{"compound": "hydrogen interstitial near the heterointerface of an amorphous Al2O3 film on amorphous InGa3Zn2O8", "system": "on the a-InGa3Zn2O8 side, 3.0 Å from interface 2, bonds: 1 O at charge +1, 1 Ga and 1 In at charge -1", "method": "HSE06", "remark": "one site in one model; one charge is only metastable; the glass itself may hold the carrier; not converged with the cell's size; its depth differs with its charge; this method missed its lab check; includes rebonding", "offset ΔQ of the potential energy minima in the configuration coordinate diagram, +1/-1 [amu^½ Å]": 16.5}
{"compound": "monoclinic HfO2", "space_group": "P21/c", "system": "C on O's site, on the O site with 3 Hf neighbours at a mean 2.08 Å, net spin 0 μB at charge +4 and 1 μB at charge +3, in a metastable form at charge +4", "method": "HISS", "remark": "it has rearranged away from the named sites", "generalized coordinate change ΔQ, charge states +4/+3 [amu^½ Å]": 3.10, "largest atomic displacement between the +4 and +3 charge states [angstrom]": 0.21}
{"compound": "diamond cubic elemental silicon", "space_group": "Fd-3m, no. 227", "system": "Y_i defect, net magnetization 1 μB (q = +2), 2 μB (q = +1)", "method": "HISS", "remark": "the spin is unsure", "generalized coordinate change ΔQ, charge states +2/+1 [amu^½ Å]": 0.88, "largest atomic displacement between the +2 and +1 charge states [angstrom]": 0.06}
{"compound": "α-aluminum(III) oxide", "space_group": "R-3c, no. 167", "system": "S_O defect, net magnetization 0 μB (q = +4), 1 μB (q = +3)", "method": "HSE06", "remark": "it has rearranged away from the named sites; one charge is never the lowest (negative U); an unsure charge correction", "generalized coordinate change ΔQ, charge states +4/+3 [amu^½ Å]": 2.93, "largest atomic displacement between the +4 and +3 charge states [angstrom]": 0.36}
{"compound": "4H-carborundum", "system": "F_C-V_Si complex, at the h site of C and the k site of Si, spin moment 1 μB in charge state 0 and 0 μB in charge state -1", "method": "HSE06", "generalized coordinate change ΔQ, charge states 0/-1 [amu^½ Å]": 0.74, "largest atomic displacement between the 0 and -1 charge states [angstrom]": 0.07}
{"compound": "HfZrO4 (hafnium zirconate)", "space_group": "Pc, no. 7", "system": "W_Hf defect, net magnetization 3 μB (q = -1), 2 μB (q = -2)", "method": "DD-r²SCAN", "remark": "one charge is never the lowest (negative U)", "generalized coordinate change ΔQ, charge states -1/-2 [amu^½ Å]": 3.80, "largest atomic displacement between the -1 and -2 charge states [angstrom]": 0.25}
{"compound": "beta-trisilicon tetranitride", "system": "Ir_i defect, net magnetization 1 μB (q = 0), 0 μB (q = -1)", "method": "r2SCAN", "generalized coordinate change ΔQ, charge states 0/-1 [amu^½ Å]": 5.76, "largest atomic displacement between the 0 and -1 charge states [angstrom]": 0.36}
{"compound": "quartz (silicon(IV) oxide)", "space_group": "P3221, no. 154", "system": "Ag_i defect, net magnetization 1 μB (q = 0), 0 μB (q = -1), metastable geometry for q = 0", "method": "DD-r²SCAN", "remark": "one charge is never the lowest (negative U)", "generalized coordinate change ΔQ, charge states 0/-1 [amu^½ Å]": 2.59, "largest atomic displacement between the 0 and -1 charge states [angstrom]": 0.17}
{"compound": "V_O near the a-ZrO2/a-Al2O3 interface", "system": "distance to interface 2 = 0.3 Å, in a-Al2O3, nearest neighbors 1 × Al, 2 × Zr", "method": "HSE06", "remark": "one site in one model; the defect moves or rebonds away from this site; not converged with the cell's size; a lower structure may be missing; this method missed its lab check; includes rebonding", "offset ΔQ of the potential energy minima in the configuration coordinate diagram, +2/0 [amu^½ Å]": 16.7}
{"compound": "C (carbon)", "space_group": "Fd-3m, no. 227", "system": "Cu_C defect, net magnetization 3 μB (q = 0), 2 μB (q = -1)", "method": "r2SCAN", "generalized coordinate change ΔQ, charge states 0/-1 [amu^½ Å]": 0.84, "largest atomic displacement between the 0 and -1 charge states [angstrom]": 0.08}
{"compound": "InGaZnO4 (indium gallium zinc oxide)", "space_group": "P2/m, no. 10", "system": "Hf_In-V_O complex, ordered cations, In site: 6 O, ⟨d⟩ = 2.19 Å, O site: 1 Ga + 3 In, ⟨d⟩ = 2.15 Å, M = 1 μB (q = +2) and 0 μB (q = +1), metastable state for q = +1", "method": "HISS", "remark": "one charge is never the lowest (negative U); the pair isn't bound at some charges", "generalized coordinate change ΔQ, charge states +2/+1 [amu^½ Å]": 4.48, "largest atomic displacement between the +2 and +1 charge states [angstrom]": 0.26}
{"compound": "near-interfacial oxygen vacancy in the Si4O5N2/Si(001) system", "system": "within a-Si4O5N2, 1.3 Å beyond interface 2, first shell of 2 Si", "method": "HSE06", "remark": "one site in one model; one charge is only metastable; this method missed its lab check; includes rebonding", "offset ΔQ of the potential energy minima in the configuration coordinate diagram, +2/0 [amu^½ Å]": 9.0}
{"compound": "zinc-blende InP", "space_group": "F-43m", "system": "Ga on P's site, net spin 3 μB at charge +1 and 2 μB at charge 0", "method": "DD-r²SCAN", "remark": "the same atoms are lower as another defect; the spin is unsure", "generalized coordinate change ΔQ, charge states +1/0 [amu^½ Å]": 3.15, "largest atomic displacement between the +1 and 0 charge states [angstrom]": 0.12}
{"compound": "V_O near the interface of SiO2 on Si0.75Ge0.25(001), Si0.75Ge0.25 lattice-matched in plane to Si", "system": "within a-SiO2, 4.5 Å beyond interface 2, first shell of 2 Si", "method": "HSE06", "remark": "one site in one model; one charge is only metastable; this method missed its lab check; includes rebonding", "offset ΔQ of the potential energy minima in the configuration coordinate diagram, +1/0 [amu^½ Å]": 14.5}
{"compound": "an O vacancy near the interface of GeO2 on Ge(001)", "system": "4.9 Å into the amorphous GeO2 from interface 2, at a site bonded to 2 Ge", "method": "HSE06", "remark": "one site in one model; one charge is only metastable; not converged with the cell's size; this method missed its lab check; includes rebonding", "offset ΔQ of the potential energy minima in the configuration coordinate diagram, +2/+1 [amu^½ Å]": 11.7}
{"compound": "zincblende SiGe", "system": "V_Ge defect, ordered alloy, total magnetic moment 1 μB for q = -1 and 2 μB for q = -2", "method": "HSE06", "remark": "the same atoms are lower as another defect; the spin is unsure", "generalized coordinate change ΔQ, charge states -1/-2 [amu^½ Å]": 3.28, "largest atomic displacement between the -1 and -2 charge states [angstrom]": 0.19}